DFT results

We ran r2SCAN on HfTlS2Cl [P21/m] (-3% [010] uniaxial strain) and found that its first-shell S bond distance (max.) is 2.600 Å and its strain averaged over the two transverse directions is 0.736 %.
When L12 TaCo3 [Pm-3m] is calculated with optB88-vdW, the computed band gap is 0.00 eV.
We ran PBEsol on NbRu3 [P63/mmc] (remark: without LO-TO splitting) and found that its maximum zone-center phonon frequency (no LO-TO splitting) is 223 cm^-1.
We ran SOGGA on Sr4AgLi3As4 [I-42m] and found that its GH is 31.71 GPa, its VRH-averaged elastic modulus E is 77.93 GPa, its highest phonon frequency at q = 0 for the cell used in the calculation is 380.4 cm^-1, its mixing energy relative to LiSrAs and AgSrAs in the P4/nmm structure is -7.044 meV atom⁻¹, its Poisson's ratio νH in the Hill approximation is 0.229 and its aggregate compressional wave velocity VP is 4.374 km s⁻¹.